Task: estimate the r²SCAN+rVV10 result for a freestanding (010)-oriented HfO2 thin film 6 cation layers thick, cut from the ferroelectric orthorhombic Pca2_1 phase (polar axis c, 2×1 cell, bare, doped with 1 Al for Hf and 1 interstitial H per 53 Å² cell, dopants in the outermost cation layer at the face with the higher vacuum level before doping) (remark: this method missed its lab check).
Answer: energy of segregation from the centre of the film (negative if exothermic) -1.432 eV per Al

Q: What does LDA on r²SCAN+rVV10 geometries give for a vacuum-separated ZrO2 (-111) slab containing 6 cation layers and constructed from the monoclinic structure (space group P21/c) (bare, doped with 1 Al for Zr and 1 F for O per 44 Å² cell, dopants in the second cation layer) (remark: the same calculation in r2SCAN+rVV10 missed its lab check)?
A: The energy of segregation from the centre of the film (negative if exothermic) is -0.190 eV per Al.